First-principles data

compound	space group	system	method	remark	result
Ge4SSe2Te	Pm, no. 6	point defect Vac(Te) (q = 0), supercell of 32 atoms	rev-vdW-DF2	-	average outward movement of the atoms coordinating the defect site -0.564 Å; largest atomic shift in the host crystal 0.602 Å
InGaSTe	Pmn21, no. 31	(100) face, film 8.2 angstroms in thickness	PBEsol	-	calculated lowest direct bandgap 0.734 eV
inverse Heusler Mn2CoSi	-	point defect Vac(Co) (q = 0), 32-atom host supercell, chemical potentials taken from the elemental phases	PBE	doubtful	defect formation enthalpy ΔH_f 0.8 eV
Sc2MnSe4	I41/amd	Cr substituting for Mn, 1 in 4	SevenNet-0 (machine-learned potential)	-	substitution energy E_sub 0.7 eV
NiTeSe	P3m1, no. 156	-	PBEsol	-	D(E) averaged from about 0.4 eV below to about 0.4 eV above E_F 0.478 states/eV per atom
monoclinic Ga2S3	-	(010) face, film 9.6 angstroms in thickness	PBE	-	electron affinity 3.9 eV
CaCuH3	Pm-3m, no. 221	point defect Ga(Cu), 1 out of 8	PBEsol	-	a-axis lattice constant 3.617 Å; average nearest-neighbor distance at the 6-coordinate dopant site 1.985 Å; volumetric strain based on volume per atom 4.218 %
HfGeZrTiO8	P2, no. 3	-	PBEsol	-	shear modulus (VRH average) 52.21 GPa; Hill Young's modulus E_H 143.4 GPa; max. Γ phonon freq. (computed cell) 814.5 1/cm; excess enthalpy over a mechanical mixture of C222 Hf2ZrTiO8 and C222 Ge2ZrTiO8 7.938 meV atom⁻¹; ν_VRH 0.373; aggregate compressional wave velocity V_P 6.695 km s⁻¹
PtAu	P-6m2, no. 187	(11-20) face, film 7.0 angstroms in thickness	PBEsol	-	nearest-neighbor distance averaged over all atoms 2.654 Å; film thickness (nucleus to nucleus) 5.619 Å; minimum nearest-neighbour distance 2.556 Å
SrRu2As2	I4/mmm, no. 139	-	LDA	doubtful: it includes the strain energy of another functional's geometry	E_f -0.7 eV per atom
Cd2TeS	P-4m2	-	PBE	doubtful: it includes the strain energy of another functional's geometry	excess enthalpy over a mechanical mixture of F-43m CdS and F-43m CdTe 38.61 meV atom⁻¹
TiVFe2	P4/mmm	(110) surface, 8.1 Å film	PBEsol	doubtful	surface energy σ 2.6 J/m^2
PbGe	P3m1, no. 156	-	PET-OMAD-S (machine-learned potential)	-	average volume per atom 27 Å³/atom
Pt4GeSi3	Pmc21, no. 26	point defect Pt(i) (q = 0), supercell of 32 atoms	PBE	-	largest atomic shift in the host crystal 0.514 Å
Ga2Al2GeO8	C2/m, no. 12	point defect Cl(O) (next to 2 Al), 1 out of 16	r²SCAN	-	calculated maximum bandgap in the neighbourhood of the Fermi energy 2.738 eV; calculated highest occupied to lowest unoccupied eigenvalue gap 0.000 eV
Hf3ZrSe6S2	-	2D form	rev-vdW-DF2	-	electron affinity 5.4 eV